DFT results

tetragonal vanadium pentasulfide (V2S5) [No. 139] by GGA-PBE -> density of electronic states g(E) within roughly 0.2 eV on either side of the Fermi level 0.672 states/eV per atom
monoclinic ordered Cd0.75Zn0.25Se [No. 4] by Stillinger-Weber (force field) -> average volume per atom 26 Å^3/atom
PbCaHf2O6 [P4/mmm] by GGA-PBE (remark: doubtful) -> hole effective mass (harmonic mean over directions) 0.531 m0
CoPtNi2Si4 [Pm], +2% uniaxial strain along [001] by optB88-vdW -> theoretical energy band gap 0.0 eV
hexagonal S4SbV [No. 187] by PBE+D3(BJ) -> mass density 4.339 g/cm^3, avg. NN distance rNN 2.504 Å, unit-cell parameter a 3.344 Å, cell length c 11.90 Å, S-site bond length averaged over the 3 nearest neighbours 2.504 Å
westerveldite (iron arsenide) by GGA-PBE -> maximum spin magnetic moment on a single atom 1.535 μB; vs observed: ordered moment = 0.51 μB (MnP type, for Fe, double-helix order)
hexagonal S4TaW [No. 187] by PBE+D3(BJ) -> average volume per atom 18 Å^3/atom
cubic MoO3Pb, at 2 GPa by rev-vdW-DF2 -> theoretical energy band gap 0.0 eV